DFT results

Compound & Case & Functional & Remark & Shortest bond from adsorbate P to surface Ir [Å] \\
\hline
PH3 adsorbed on Ir(111), with a quarter layer of O in fcc hollows (2×2) & coverage 0.98 per nm², intact & rev-vdW-DF2 & at best metastable, as a reacted form is lower in r2SCAN+rVV10 & 2.26 \\